Simulation summary

Calculations on L10 NiZn (space group P4/mmm) (biaxial ε∥ = -1.6%, (001) plane) with DFT-PBE yield a computed band gap of 0.00 eV.

With SevenNet-l3i5 (machine-learned potential), we obtain for Mn₄FeNiB₄ (space group C2/m) a bulk modulus of 190 GPa.